At the r2SCAN+rVV10 level, GeSi4H2Br (C2/m) shows a bulk modulus of 25 GPa.
At the DFT (r2SCAN) level, Nb₄O₁₁ (P1, triclinic) shows a bulk modulus of 117 GPa.
According to DFT (r2SCAN), CsNbO3 (Pbcm) has a bulk modulus of 22 GPa.
According to DFT (r2SCAN), Ba₄Ge₃O₁₀ (C2/c, monoclinic) has a bulk modulus of 58 GPa.
According to r2SCAN+rVV10, In7As5Te3 (R3m) has a bulk modulus of 46 GPa.
At the DFT (r2SCAN) level, ScY₃O₆ (Ibca, orthorhombic) shows a bulk modulus of 156 GPa.
According to DFT (r2SCAN), PtNiBa₂O₆ (P2₁/m, monoclinic) has a bulk modulus of 82 GPa.
According to r2SCAN+rVV10, In4AsP3 (I-42m) has a bulk modulus of 68 GPa.
According to r2SCAN+rVV10, BeSiAs₂ (Pca2₁, orthorhombic) has a bulk modulus of 85 GPa.
According to DFT (r2SCAN), AlAu₂MgTh (P4/nmm, tetragonal) has a bulk modulus of 95 GPa.
At the DFT (r2SCAN) level, Mo3Ge2Si4 (I4/mmm) shows a bulk modulus of 202 GPa.
At the DFT (r2SCAN) level, Ti₆Zr₃SbO₂₀ (P1, triclinic) shows a bulk modulus of 170 GPa.